DFT results

According to r2SCAN molecular dynamics, the recoil ejection of HfCl from the surface of a-HfO2 dosed with 0.8 HCl per nm², starting from the bare surface (kick along the outward normal to the group HfCl as a whole, which has 5 Hf-O bonds to the surface and whose Hf lies 2.21 Å below the highest atom, 1.19 nm² cell at 0 K, one trajectory after a recoil of 25.37 eV, the departing fragment being the kicked atoms with any ligands that hung on them, less any that have broken away) (remark: may be off, as the trajectory didn't conserve energy well; a learned potential made the glass) has a rise of the departing fragment (at 98.8 fs) of 3.50 Å, a rise of the departing fragment (at 118.3 fs) of 4.01 Å, a rise of the departing fragment (at 140.8 fs) of 4.52 Å, a rise of the departing fragment (at 163.3 fs) of 5.01 Å, a rise of the departing fragment (at 188.8 fs) of 5.52 Å and a rise of the departing fragment (at 214.3 fs) of 6.01 Å.
According to r2SCAN molecular dynamics, the recoil ejection of AlCl2 from the surface of Cl-modified Al(111) (7.3 Cl nm⁻² added to the bare surface) (kick along the outward normal to the group AlCl2 as a whole, which has 2 Al-Cl bonds to the surface and whose Al lies 2.07 Å below the highest atom, 0.83 nm² cell at 0 K, one trajectory after a recoil of 6.847 eV, the departing fragment being the kicked atoms with any ligands that hung on them, less any that have broken away) (remark: the fragment may still share charge with the slab where its flight was stopped) has a rise of the departing fragment (at 14.95 fs) of 0.54 Å, a rise of the departing fragment (at 29.46 fs) of 1.02 Å, a rise of the departing fragment (at 48.85 fs) of 1.56 Å, a rise of the departing fragment (at 71.98 fs) of 2.04 Å and a rise of the departing fragment (at 113.08 fs) of 2.53 Å.